Compound  System  Functional  Mean length of the bonds involved in the stretch [Å]  Cartesian IFC between the bonded atoms in the bond direction [eV/Å²]  Portion of the band attributable to the stated motion [%]
α-cristobalite SiO2(101) with 4.9 single silanols per nm²  band of the Si-O stretch of OH bonded to Si (mixed with the bend of OH bonded to Si; motion of the slab's own bonds; the lower in wavenumber of 2 such; 2 modes per cell) at the reacting site before the step O-SiMe3* + SiH(NMe2)3 → O-SiH(NMe2)2* + SiMe3(NMe2) (earlier: SiMe3(NMe2) binds at O-H and loses NMe2 as HNMe2), 1.6 nm² cell  r2SCAN+rVV10  1.631  26.1  55